InGeTe3 (P21/m, No. 11)
functional: r2SCAN
volume per atom: 32 Å^3/atom